Calculated properties

Q: What does r²SCAN+rVV10 with HSE06 band edges give for P63/mmc Sr(10-10) on Pmn21 Te2SO7(010) (remark: this method failed a lab check: a barrier's change between two metals on one substrate)?
A: The n-type Schottky barrier is 1.66 eV and the p-type Schottky barrier is 3.17 eV.